Computed values

compound  space group  system  method  result
hafnon (hafnium orthosilicate)  -  $\mathrm{Pt_{Si}}$ center  HSE06 hybrid DFT  nearest-neighbor Pt-O distance (charge state +2) 1.78 Å; magnitude of the Pt displacement from its lattice site for defect charge +2 0.31 Å; nearest-neighbor Pt-O distance (charge state +1) 1.82 Å; magnitude of the Pt displacement from its lattice site for defect charge +1 0.02 Å; nearest-neighbor Pt-O distance (charge state 0) 1.85 Å; magnitude of the Pt displacement from its lattice site for defect charge 0 0.05 Å
ZrSiO4  I41/amd  Pt on Si's site  DD-RSH-CAM  nearest-neighbor Pt-O distance (charge state -4) 1.94 Å; magnitude of the Pt displacement from its lattice site for defect charge -4 0.88 Å